DFT results

an isolated pair of neutral As and Hf atoms (lowest electronic state found, relative to the separate atoms) was studied in scalar-relativistic r2SCAN (remark: not checked against measurements; lacks spin-orbit coupling, which matters here), where its interaction energy ΔE_int at 1.6 Å equals 11.04 eV, its interaction energy ΔE_int at 1.8 Å equals 1.867 eV, its interaction energy ΔE_int at 2 Å equals -2.103 eV and its interaction energy ΔE_int at 2.2 Å equals -3.376 eV.

an isolated neutral Ne–Ge atom pair (lowest electronic state found, relative to the separate atoms) was studied in scalar-relativistic Hartree-Fock (remark: not checked against measurements), where its interaction energy ΔE_int at 1.6 Å equals 3.690 eV, its interaction energy ΔE_int at 1.8 Å equals 1.856 eV, its interaction energy ΔE_int at 2 Å equals 0.970 eV, its interaction energy ΔE_int at 2.2 Å equals 0.512 eV, its interaction energy ΔE_int at 2.4 Å equals 0.268 eV and its interaction energy ΔE_int at 2.6 Å equals 0.139 eV.

Within scalar-relativistic LDA, an isolated neutral Ga–Rb atom pair (lowest electronic state found, relative to the separate atoms) (remark: not checked against measurements) is found to have an interaction energy ΔE_int at 2 Å of 3.004 eV, an interaction energy ΔE_int at 2.2 Å of 1.240 eV, an interaction energy ΔE_int at 2.4 Å of 0.318 eV, an interaction energy ΔE_int at 2.6 Å of -0.129 eV and an interaction energy ΔE_int at 2.8 Å of -0.456 eV.

Within scalar-relativistic MP2, an isolated neutral He–Sc atom pair (lowest electronic state found, relative to the separate atoms) (remark: not checked against measurements) is found to have an interaction energy ΔE_int at 0.25 Å of 700.6 eV, an interaction energy ΔE_int at 0.3 Å of 480.0 eV, an interaction energy ΔE_int at 0.35 Å of 336.4 eV, an interaction energy ΔE_int at 0.4 Å of 240.8 eV, an interaction energy ΔE_int at 0.45 Å of 176.2 eV and an interaction energy ΔE_int at 0.5 Å of 132.0 eV.

Within scalar-relativistic CCSD(T), an isolated neutral Cr–Rh atom pair (lowest electronic state found, relative to the separate atoms) (remark: not checked against measurements) is found to have an interaction energy ΔE_int at 0.3 Å of 7153.4 eV, an interaction energy ΔE_int at 0.35 Å of 4791.5 eV, an interaction energy ΔE_int at 0.4 Å of 3343.6 eV, an interaction energy ΔE_int at 0.45 Å of 2397.2 eV, an interaction energy ΔE_int at 0.5 Å of 1762.0 eV and an interaction energy ΔE_int at 0.6 Å of 987.4 eV.

Within scalar-relativistic CCSD(T), an isolated neutral Sb–Xe atom pair (lowest electronic state found, relative to the separate atoms) (remark: not checked against measurements) is found to have an interaction energy ΔE_int at 1.4 Å of 72.68 eV, an interaction energy ΔE_int at 1.5 Å of 51.75 eV, an interaction energy ΔE_int at 1.6 Å of 36.95 eV, an interaction energy ΔE_int at 1.8 Å of 18.87 eV, an interaction energy ΔE_int at 2 Å of 9.732 eV and an interaction energy ΔE_int at 2.2 Å of 5.211 eV.

an isolated neutral Pd–Ir atom pair (lowest electronic state found, relative to the separate atoms) was studied in scalar-relativistic PBE0 (remark: not checked against measurements), where its interaction energy ΔE_int at 0.4 Å equals 7928.1 eV, its interaction energy ΔE_int at 0.45 Å equals 5489.3 eV, its interaction energy ΔE_int at 0.5 Å equals 3901.0 eV, its interaction energy ΔE_int at 0.6 Å equals 2123.8 eV, its interaction energy ΔE_int at 0.7 Å equals 1216.8 eV and its interaction energy ΔE_int at 0.8 Å equals 706.7 eV.

Within scalar-relativistic PBE0, an isolated neutral Be–Sb atom pair (lowest electronic state found, relative to the separate atoms) (remark: not checked against measurements) is found to have an interaction energy ΔE_int at 0.125 Å of 9320.3 eV, an interaction energy ΔE_int at 0.15 Å of 6802.5 eV, an interaction energy ΔE_int at 0.2 Å of 4031.2 eV, an interaction energy ΔE_int at 0.25 Å of 2553.3 eV, an interaction energy ΔE_int at 0.3 Å of 1685.3 eV and an interaction energy ΔE_int at 0.35 Å of 1160.1 eV.

an isolated neutral Zn–Au atom pair (lowest electronic state found, relative to the separate atoms) was studied in scalar-relativistic Hartree-Fock (remark: not checked against measurements), where its interaction energy ΔE_int at 0.8 Å equals 485.7 eV, its interaction energy ΔE_int at 0.9 Å equals 298.7 eV, its interaction energy ΔE_int at 1 Å equals 188.9 eV, its interaction energy ΔE_int at 1.1 Å equals 122.2 eV, its interaction energy ΔE_int at 1.2 Å equals 78.82 eV and its interaction energy ΔE_int at 1.3 Å equals 50.42 eV.

an isolated pair of neutral Xe and Pt atoms (lowest electronic state found, relative to the separate atoms) was studied in scalar-relativistic LDA (remark: not checked against measurements; lacks spin-orbit coupling, which matters here), where its interaction energy ΔE_int at 2 Å equals 0.851 eV, its interaction energy ΔE_int at 2.2 Å equals -1.112 eV and its interaction energy ΔE_int at 2.4 Å equals -1.487 eV.

an isolated neutral Ir–Au atom pair (lowest electronic state found, relative to the separate atoms) was studied in scalar-relativistic r2SCAN (remark: not checked against measurements; lacks spin-orbit coupling, which matters here), where its interaction energy ΔE_int at 2 Å equals 0.314 eV, its interaction energy ΔE_int at 2.2 Å equals -1.900 eV and its interaction energy ΔE_int at 2.4 Å equals -2.473 eV.

Within scalar-relativistic ωB97M-V, an isolated neutral Be–Ta atom pair (lowest electronic state found, relative to the separate atoms) (remark: not checked against measurements) is found to have an interaction energy ΔE_int at 0.15 Å of 8662.9 eV, an interaction energy ΔE_int at 0.2 Å of 4776.3 eV, an interaction energy ΔE_int at 0.25 Å of 2894.1 eV, an interaction energy ΔE_int at 0.3 Å of 1885.7 eV, an interaction energy ΔE_int at 0.35 Å of 1285.3 eV and an interaction energy ΔE_int at 0.4 Å of 899.0 eV.

a free pair of neutral tin atoms (lowest electronic state found, relative to the separate atoms) was studied in scalar-relativistic ωB97M-V (remark: not checked against measurements), where its interaction energy ΔE_int at 0.8 Å equals 710.5 eV, its interaction energy ΔE_int at 0.9 Å equals 454.6 eV, its interaction energy ΔE_int at 1 Å equals 289.0 eV, its interaction energy ΔE_int at 1.1 Å equals 183.1 eV, its interaction energy ΔE_int at 1.2 Å equals 116.6 eV and its interaction energy ΔE_int at 1.3 Å equals 74.88 eV.

an isolated neutral Al–Fe atom pair (lowest electronic state found, relative to the separate atoms) was studied in scalar-relativistic r2SCAN (remark: not checked against measurements), where its interaction energy ΔE_int at 0.45 Å equals 926.5 eV, its interaction energy ΔE_int at 0.5 Å equals 682.8 eV, its interaction energy ΔE_int at 0.6 Å equals 397.2 eV, its interaction energy ΔE_int at 0.7 Å equals 245.8 eV, its interaction energy ΔE_int at 0.8 Å equals 151.8 eV and its interaction energy ΔE_int at 0.9 Å equals 91.67 eV.

Within scalar-relativistic ωB97M-V, an isolated neutral Si–P atom pair (lowest electronic state found, relative to the separate atoms) (remark: not checked against measurements) is found to have an interaction energy ΔE_int at 0.4 Å of 1031.3 eV, an interaction energy ΔE_int at 0.45 Å of 778.9 eV, an interaction energy ΔE_int at 0.5 Å of 573.7 eV, an interaction energy ΔE_int at 0.6 Å of 324.8 eV, an interaction energy ΔE_int at 0.7 Å of 196.4 eV and an interaction energy ΔE_int at 0.8 Å of 125.5 eV.

an isolated neutral Ne–Os atom pair (lowest electronic state found, relative to the separate atoms) was studied in scalar-relativistic LDA (remark: not checked against measurements; lacks spin-orbit coupling, which matters here), where its interaction energy ΔE_int at 0.9 Å equals 125.2 eV, its interaction energy ΔE_int at 1 Å equals 78.49 eV, its interaction energy ΔE_int at 1.1 Å equals 49.05 eV, its interaction energy ΔE_int at 1.2 Å equals 30.52 eV, its interaction energy ΔE_int at 1.3 Å equals 19.03 eV and its interaction energy ΔE_int at 1.4 Å equals 12.06 eV.

an isolated neutral He–Sn atom pair (lowest electronic state found, relative to the separate atoms) was studied in scalar-relativistic ωB97M-V (remark: not checked against measurements), where its interaction energy ΔE_int at 0.8 Å equals 55.94 eV, its interaction energy ΔE_int at 0.9 Å equals 35.78 eV, its interaction energy ΔE_int at 1 Å equals 22.95 eV, its interaction energy ΔE_int at 1.1 Å equals 14.81 eV, its interaction energy ΔE_int at 1.2 Å equals 9.648 eV and its interaction energy ΔE_int at 1.3 Å equals 6.354 eV.

an isolated neutral K–Rb atom pair (lowest electronic state found, relative to the separate atoms) was studied in scalar-relativistic LDA (remark: not checked against measurements), where its interaction energy ΔE_int at 0.25 Å equals 7697.9 eV, its interaction energy ΔE_int at 0.3 Å equals 5032.2 eV, its interaction energy ΔE_int at 0.35 Å equals 3491.1 eV, its interaction energy ΔE_int at 0.4 Å equals 2507.7 eV, its interaction energy ΔE_int at 0.45 Å equals 1780.3 eV and its interaction energy ΔE_int at 0.5 Å equals 1293.6 eV.

an isolated neutral Be–Cs atom pair (lowest electronic state found, relative to the separate atoms) was studied in scalar-relativistic MP2 (remark: not checked against measurements), where its interaction energy ΔE_int at 0.125 Å equals 10002.3 eV, its interaction energy ΔE_int at 0.15 Å equals 7309.8 eV, its interaction energy ΔE_int at 0.2 Å equals 4296.2 eV, its interaction energy ΔE_int at 0.25 Å equals 2696.9 eV, its interaction energy ΔE_int at 0.3 Å equals 1785.6 eV and its interaction energy ΔE_int at 0.35 Å equals 1245.3 eV.

Within scalar-relativistic Hartree-Fock, an isolated pair of neutral He and Rb atoms (lowest electronic state found, relative to the separate atoms) (remark: not checked against measurements) is found to have an interaction energy ΔE_int at 0.3 Å of 659.0 eV, an interaction energy ΔE_int at 0.35 Å of 477.1 eV, an interaction energy ΔE_int at 0.4 Å of 356.4 eV, an interaction energy ΔE_int at 0.45 Å of 269.9 eV, an interaction energy ΔE_int at 0.5 Å of 205.9 eV and an interaction energy ΔE_int at 0.6 Å of 123.4 eV.

Within scalar-relativistic MP2, an isolated neutral Ru–Ba atom pair (lowest electronic state found, relative to the separate atoms) (remark: not checked against measurements) is found to have an interaction energy ΔE_int at 0.35 Å of 9069.1 eV, an interaction energy ΔE_int at 0.4 Å of 6273.7 eV, an interaction energy ΔE_int at 0.45 Å of 4531.7 eV, an interaction energy ΔE_int at 0.5 Å of 3357.4 eV, an interaction energy ΔE_int at 0.6 Å of 1900.0 eV and an interaction energy ΔE_int at 0.7 Å of 1096.5 eV.

an isolated pair of neutral Na and Nb atoms (lowest electronic state found, relative to the separate atoms) was studied in scalar-relativistic MP2 (remark: not checked against measurements), where its interaction energy ΔE_int at 0.25 Å equals 5300.5 eV, its interaction energy ΔE_int at 0.3 Å equals 3451.8 eV, its interaction energy ΔE_int at 0.35 Å equals 2358.1 eV, its interaction energy ΔE_int at 0.4 Å equals 1682.2 eV, its interaction energy ΔE_int at 0.45 Å equals 1239.2 eV and its interaction energy ΔE_int at 0.5 Å equals 923.6 eV.

an isolated neutral B–Rb atom pair (lowest electronic state found, relative to the separate atoms) was studied in scalar-relativistic LDA (remark: not checked against measurements), where its interaction energy ΔE_int at 0.4 Å equals 806.0 eV, its interaction energy ΔE_int at 0.45 Å equals 585.7 eV, its interaction energy ΔE_int at 0.5 Å equals 435.7 eV, its interaction energy ΔE_int at 0.6 Å equals 257.8 eV, its interaction energy ΔE_int at 0.7 Å equals 162.7 eV and its interaction energy ΔE_int at 0.8 Å equals 105.1 eV.

Within scalar-relativistic MP2, an isolated pair of neutral Br and Sn atoms (lowest electronic state found, relative to the separate atoms) (remark: not checked against measurements) is found to have an interaction energy ΔE_int at 1.5 Å of 24.60 eV, an interaction energy ΔE_int at 1.6 Å of 15.29 eV, an interaction energy ΔE_int at 1.8 Å of 4.445 eV, an interaction energy ΔE_int at 2 Å of -0.544 eV and an interaction energy ΔE_int at 2.2 Å of -2.651 eV.

Within scalar-relativistic ωB97M-V, an isolated neutral Mg–Pb atom pair (lowest electronic state found, relative to the separate atoms) (remark: not checked against measurements; lacks spin-orbit coupling, which matters here) is found to have an interaction energy ΔE_int at 1.6 Å of 12.67 eV, an interaction energy ΔE_int at 1.8 Å of 6.006 eV, an interaction energy ΔE_int at 2 Å of 2.540 eV, an interaction energy ΔE_int at 2.2 Å of 0.745 eV, an interaction energy ΔE_int at 2.4 Å of -0.133 eV and an interaction energy ΔE_int at 2.6 Å of -0.510 eV.

Within scalar-relativistic ωB97M-V, an isolated pair of neutral Ca and Te atoms (lowest electronic state found, relative to the separate atoms) (remark: not checked against measurements) is found to have an interaction energy ΔE_int at 2 Å of 2.451 eV, an interaction energy ΔE_int at 2.2 Å of -0.617 eV and an interaction energy ΔE_int at 2.4 Å of -1.992 eV.

Within scalar-relativistic ωB97M-V, an isolated neutral P–Ta atom pair (lowest electronic state found, relative to the separate atoms) (remark: not checked against measurements) is found to have an interaction energy ΔE_int at 0.6 Å of 836.1 eV, an interaction energy ΔE_int at 0.7 Å of 491.6 eV and an interaction energy ΔE_int at 0.8 Å of 304.7 eV.

Within scalar-relativistic ωB97M-V, an isolated pair of neutral Zn and Mo atoms (lowest electronic state found, relative to the separate atoms) (remark: not checked against measurements) is found to have an interaction energy ΔE_int at 0.3 Å of 8049.6 eV, an interaction energy ΔE_int at 0.35 Å of 5420.0 eV, an interaction energy ΔE_int at 0.4 Å of 3753.7 eV, an interaction energy ΔE_int at 0.45 Å of 2679.1 eV, an interaction energy ΔE_int at 0.5 Å of 1973.3 eV and an interaction energy ΔE_int at 0.6 Å of 1057.8 eV.

Within scalar-relativistic MP2, an isolated neutral Cr–Pd atom pair (lowest electronic state found, relative to the separate atoms) (remark: not checked against measurements) is found to have an interaction energy ΔE_int at 1.3 Å of 25.12 eV, an interaction energy ΔE_int at 1.4 Å of 14.97 eV, an interaction energy ΔE_int at 2 Å of -0.157 eV and an interaction energy ΔE_int at 2.2 Å of -0.631 eV.

an isolated pair of neutral Co and Cs atoms (lowest electronic state found, relative to the separate atoms) was studied in scalar-relativistic CCSD(T) (remark: not checked against measurements), where its interaction energy ΔE_int at 1 Å equals 153.9 eV, its interaction energy ΔE_int at 1.1 Å equals 95.41 eV, its interaction energy ΔE_int at 1.2 Å equals 60.09 eV, its interaction energy ΔE_int at 1.3 Å equals 38.16 eV, its interaction energy ΔE_int at 1.4 Å equals 24.27 eV and its interaction energy ΔE_int at 1.5 Å equals 15.37 eV.

Within scalar-relativistic CCSD(T), an isolated pair of neutral Be and P atoms (lowest electronic state found, relative to the separate atoms) (remark: not checked against measurements) is found to have an interaction energy ΔE_int at 0.7 Å of 71.59 eV, an interaction energy ΔE_int at 0.8 Å of 47.56 eV, an interaction energy ΔE_int at 0.9 Å of 32.84 eV, an interaction energy ΔE_int at 1 Å of 22.83 eV, an interaction energy ΔE_int at 1.1 Å of 15.50 eV and an interaction energy ΔE_int at 1.2 Å of 10.10 eV.

an isolated neutral S–Xe atom pair (lowest electronic state found, relative to the separate atoms) was studied in scalar-relativistic Hartree-Fock (remark: not checked against measurements), where its interaction energy ΔE_int at 3.25 Å equals 0.234 eV.